DFT results

formula, symmetry, case, theory, remark, result
F2O2PRb, Pnma, CB electrons, HSE06 + SOC, -, Seebeck coefficient α for a doping density of 1e+18/cm³ at 900 K -554 μV/K; Seebeck coefficient α for a doping density of 1e+19/cm³ at 900 K -358 μV/K; Seebeck coefficient α for a doping density of 1e+20/cm³ at 900 K -172 μV/K
AgNiO6Pd2, C2/m, -, r2SCAN+U, -, ΔH_f -0.61 eV atom⁻¹
Ba3O11Te4, P-1, -, DFT (r2SCAN), -, square root of the a-axis mean-square displacement of Ba at 298 K 0.115 Å; rms displacement of Ba along the b axis at 298 K 0.113 Å; root-mean-square displacement of barium along the c axis at 298 K 0.112 Å; square root of the a-axis mean-square displacement of Te at 298 K 0.116 Å; rms displacement of Te along the b axis at 298 K 0.106 Å; root-mean-square displacement of tellurium along the c axis at 298 K 0.106 Å
Br3CsHg, P3_121, -, r2SCAN+rVV10, -, ΔH_f -1.19 eV atom⁻¹
Mg2SSe, P-4m2, holes, HSE06 + SOC, -, Seebeck coefficient α for a doping density of 1e+18/cm³ at 600 K 758 μV/K; Seebeck coefficient α for a doping density of 1e+19/cm³ at 600 K 560 μV/K; Seebeck coefficient α for a doping density of 1e+20/cm³ at 600 K 367 μV/K; Seebeck coefficient α for a doping density of 1e+21/cm³ at 600 K 191 μV/K
CaO6SnTi2, Amm2, holes, r2SCAN + SOC, -, peak thermoelectric power factor per relaxation time at 300 K 7.6 ×10¹⁰ W/(m K² s); peak thermoelectric power factor per relaxation time at 600 K 17 ×10¹⁰ W/(m K² s); peak thermoelectric power factor per relaxation time at 900 K 25 ×10¹⁰ W/(m K² s)
AuGeP, C2, temperature: 300 K, DFT (r2SCAN), -, median mean free path of heat-carrying phonons 190 nm; v_median of heat-carrying phonons 2.1 km/s; thermal-conductivity-weighted median phonon lifetime 77 ps
K2MgSnTe4, I-42m, -, r2SCAN+rVV10, -, K phonon band center 101 cm^-1; Mg phonon band center 210 cm^-1; Sn phonon band center 133 cm^-1; Te phonon band center 89 cm^-1
NiAs-type MnSe, -, -, DFT (r2SCAN), -, average on-site force constant of Mn 60 N/m; average on-site force constant of Se 96 N/m
NaCl-type CdSe, -, CB electrons, r2SCAN + SOC, "The undoped crystal's own electrons and holes change the coefficient by 10 μV/K or more up to 10¹⁹ per cm³ at 300 K, up to 10²⁰ at 600 K and up to 10²⁰ at 900 K, and the second set's often at heavier doping and lower temperature too. Those values, of which some even have their sign reversed, hang on the overlap, and on giving electrons and holes the same relaxation time. r2SCAN can close a real gap. HSE06 gives these bands a gap of 0.27 eV", Seebeck coefficient α for a doping density of 1e+18/cm³ at 900 K 16 μV/K; Seebeck coefficient α for a doping density of 1e+19/cm³ at 900 K 12 μV/K; Seebeck coefficient α for a doping density of 1e+20/cm³ at 900 K -33 μV/K
CuF6Ru, P-1, temperature: 600 K, DFT (r2SCAN), -, median mean free path of heat-carrying phonons 7.7 nm; v_median of heat-carrying phonons 2.7 km/s; thermal-conductivity-weighted median phonon lifetime 2.7 ps
CdGaNO, Pca2_1, CB electrons, HSE06 + SOC, -, Seebeck coefficient α for a doping density of 1e+18/cm³ at 600 K -374 μV/K; Seebeck coefficient α for a doping density of 1e+19/cm³ at 600 K -188 μV/K; Seebeck coefficient α for a doping density of 1e+20/cm³ at 600 K -61 μV/K
La2Ni2Zn, Immm, -, DFT (r2SCAN), -, dω/dP of the highest-frequency phonon 4.6 cm-1/GPa; Grüneisen parameter γ_i of the highest-wavenumber mode 1.90; lowest mode gamma of vibrations at 50 cm-1 or higher 0.0; modulus of volume elasticity 74 GPa
delafossite AgInO2, -, -, r2SCAN + SOC, "The undoped crystal's own electrons and holes change the coefficient by 10 μV/K or more up to 10¹⁸ per cm³ at 600 K and up to 10¹⁹ at 900 K, and the second set's often at heavier doping and lower temperature too. Those values, of which some even have their sign reversed, hang on the gap, and on giving electrons and holes the same relaxation time. r2SCAN usually makes a gap too narrow. HSE06 gives these bands a gap of 1.61 eV", undoped thermopower at 600 K with ∇T along a -236 μV/K; undoped thermopower at 900 K with ∇T along a -139 μV/K; intrinsic c-axis thermopower at 600 K -423 μV/K; intrinsic c-axis thermopower at 900 K -296 μV/K
Cu2SSiTe3Zn, Cm, -, DFT (r2SCAN), -, calculated min. direct gap 0.71 eV; calculated band gap with SOC 0.50 eV
Zn2Mn3O8, P63mc, -, r2SCAN+U and HSE06, -, electronic part of the relative permittivity (ε_el) 5.74; phonon contribution to the static permittivity 8.06; optical index n 2.40; birefringence Δn 0.503; reflectivity below the band gap 0.169; electronic polarizability α_e 19.4 Å³ per formula unit